DFT results

Crystal  Space group  Case  Method  Remark  Nearest-neighbour Ag–F distance, charge state +3 [Å]
CaF2  Fm-3m  interstitial Ag  r²SCAN  this charge state isn't settled  2.13